According to DFT (r2SCAN), an O atom (bonded to 1 In and 3 Ga; 3.05 Å from the defect) at an O vacancy holding one H (charge -1; as H on metal; the missing O was bonded to 2 Ga and 1 Zn; nearest metals Zn at 1.6 Å, Ga at 1.8 Å, Ga at 1.9 Å, Zn at 3.2 Å and In at 3.3 Å) in glassy InGaZnO4 (remark: such values missed their lab check; a learned potential made the glass; it may ionize in a larger cell; metals trap two of the electrons, and in HSE06 such forms are almost never as stable as charge +1) has a quadrupole coupling C_Q of ¹⁷O of 3.16 MHz and a field-gradient asymmetry η of 0.85.
According to LAK on r²SCAN geometries, an O atom (neighbours Zn at 1.96 Å (which has 4 O), In at 2.07 Å (4 O), In at 2.12 Å (6 O), Zn at 2.49 Å (4 O); 2.58 Å from the defect) at interstitial H (charge -1; as H on metal; nearest metals Zn at 1.7 Å, Zn at 1.8 Å, In at 2.1 Å, Zn at 3.1 Å and Zn at 3.7 Å) in amorphous In-Zn-O with In:Zn = 1:2 (remark: such values missed their lab check; a learned potential made the glass; usually not the lowest form at this charge) has a quadrupole coupling C_Q of ¹⁷O of 4.54 MHz and a field-gradient asymmetry η of 0.18.
At the HSE06 on r²SCAN geometries level, an O atom (bonded to 2 Ga and 1 Zn; 2.82 Å from the defect) at interstitial H (charge -1; as a hydroxyl; nearest metals Ga at 2.4 Å, Ga at 2.4 Å, Ga at 2.5 Å, Ga at 2.5 Å and Ga at 2.6 Å) in amorphous Ga-Zn-O with Ga:Zn = 2:1 (remark: such values missed their lab check; a learned potential made the glass; metals trap two of the electrons, and in HSE06 such forms are almost never as stable as charge +1) shows a quadrupole coupling C_Q of ¹⁷O of 5.30 MHz.
According to HSE06 on r²SCAN geometries, an O atom (bonded to 2 Ga and 1 Zn at 1.86 to 2.00 Å) in amorphous Ga-Zn-O with Ga:Zn = 1:2 (sample 1, generated by quenching, no defect introduced) (remark: such values missed their lab check; a learned potential made the glass) has a quadrupole coupling C_Q of ¹⁷O of 5.19 MHz.